DFT results

We ran r²SCAN+rVV10 on the reaction O-H* + (O)2BCl* → (O)3B* + HCl (later ligand exchange; following O-H* + BCl3 → O-BCl2* + HCl and then O-H* + O-BCl2* → (O)2BCl* + HCl; the grafted B is bonded to two O of the surface) on amorphous SiO2 with a surface OH concentration of 4.1 per nm² (periodic surface cell, 1.45 nm²) (remark: one patch of a glass that a learned potential made) and found that its transition-state Bader charge of the reacting O atom is -1.54 e, its transition-state Bader charge of the reacting H atom is 0.56 e, its transition-state Bader charge of the reacting B atom is 2.39 e and its transition-state Bader charge of the reacting Cl atom is -0.62 e.